COS on θ = 0.25 ML O (hcp hollows, 2×2) on Ru(0001) (molecular adsorption, coverage 0.99 nm⁻²) was studied in rev-vdW-DF2 (remark: partly dissociated, with a bond stretched by over 18%; at best metastable, as a reacted form is lower in r2SCAN+rVV10), where its shortest bond from adsorbate C to surface Ru equals 2.03 Å.